Computed values

According to PBE0-D3(BJ)//ωB97X-D3(BJ), the product complex of the gas-phase ligand exchange AlH(CH3)2 + BBr3 → AlH(CH3)Br + BBr2CH3 (singlet) (remark: not checked against measurements) has a ΔH(298 K) relative to separated reactants of -242.6 kJ mol⁻¹. According to PBE0-D3(BJ)//ωB97X-D3(BJ), the post-reaction complex for the gas-phase ligand metathesis TiHCl$_{3}$ + AlH$_{3}$ → TiH$_{2}$Cl$_{2}$ + AlH$_{2}$Cl (singlet state) (remark: not checked against measurements) has a ΔH(298 K) relative to separated reactants of -122.0 kJ mol⁻¹. At the PBE0-D3(BJ)//ωB97X-D3(BJ) level, the reactant complex (RC) of Rh(Me-amd)(CO) + CH$_{4}$ → RhH(Me-amd)(CH$_{3}$)(CO), a gas-phase oxidative addition (singlet; Me-amd: N,N'-dimethylacetamidinate) (remark: not checked against measurements) shows a ΔH(298 K) relative to separated reactants of -56.5 kJ mol⁻¹. At the ωB97M-V//ωB97X-D3(BJ) level, the reactant complex of the gas-phase abstraction Rh(EtCp)(CO)2 + Cl → Rh(cyclo[C(CHCH3)CHCHCHCH])(CO)2 + HCl (in the doublet electronic state) (remark: not checked against measurements) shows a ΔH(298 K) relative to separated reactants of -156.5 kJ mol⁻¹. At the ωB97M-V//ωB97X-D3(BJ) level, a gas-phase intermediate on the protolysis route from RuCl2(CO)3 + N2H4 to Ru(NH2NH)Cl(CO)3 + HCl (2S + 1 = 1, sole reacting bonds: old H-N, new Ru-N) (remark: not checked against measurements) shows a ΔH(298 K) relative to separated reactants of -114.7 kJ mol⁻¹. According to ωB97M-V//ωB97X-D3(BJ), the AlH(CH$_{3}$)$_{2}$·CH$_{3}$CH(CH$_{3}$)OH reactant complex preceding gas-phase protolysis to AlH(CH$_{3}$CH(CH$_{3}$)O)(CH$_{3}$) + CH$_{4}$ (singlet state) (remark: not checked against measurements) has a ΔH(298 K) relative to separated reactants of -89.4 kJ mol⁻¹. According to r²SCAN-D4//ωB97X-D3(BJ), the prereactive complex in the gas-phase abstraction reaction of HfI$_{4}$ with GeH$_{3}$ forming HfI$_{3}$ and GeH$_{3}$I (in the doublet electronic state) (remark: not checked against measurements; strong spin-orbit coupling is left out) has a ΔH(298 K) relative to separated reactants of -29.3 kJ mol⁻¹. At the r²SCAN-D4//ωB97X-D3(BJ) level, the product complex of the gas-phase ligand exchange Ti(N(CH3)2)2Cl2 + Zn(C2H5)2 → Ti(N(CH3)2)2(C2H5)Cl + Zn(C2H5)Cl (singlet) (remark: not checked against measurements) shows a ΔH(298 K) relative to separated reactants of -44.0 kJ mol⁻¹.